Calculations on gaseous ZrF3 (name: zirconium trifluoride) with ωB97X-D3(BJ) yield a zero-point energy of 0.145 eV. Calculations on gaseous CFBr⁺ (doublet, cation of: bromofluoromethylene) with ωB97X-D3(BJ) yield a zero-point energy of 0.168 eV. With ωB97X-D3(BJ), we obtain for gaseous BBr3(thf)⁻ (doublet, in loosely held pieces, anion of: tribromo(tetrahydrofuran)boron) a zero-point energy of 3.367 eV. With ωB97X-D3(BJ), we obtain for gaseous WO(OMe)⁺ (triplet, cation of: methoxooxotungsten) (remark: a ground state's spin is unsure) a zero-point energy of 1.229 eV, a lowest harmonic wavenumber ν̃_min of 90 cm^-1 and a maximum harmonic vibrational wavenumber of 3208 cm^-1. Calculations on gaseous WOI2 (name: diiodooxotungsten) with ωB97X-D3(BJ) yield a zero-point energy of 0.115 eV. Calculations on gaseous Ta(OEt)2⁻ (triplet, anion of: diethoxotantalum) with ωB97X-D3(BJ) (remark: a ground state's spin is unsure) yield a zero-point energy of 3.795 eV. Calculations on gaseous Mo(OH) (name: hydroxomolybdenum) with ωB97X-D3(BJ) yield a zero-point energy of 0.321 eV. Calculations on gaseous ZnFCl (name: chlorofluorozinc) with ωB97X-D3(BJ) yield a zero-point energy of 0.086 eV.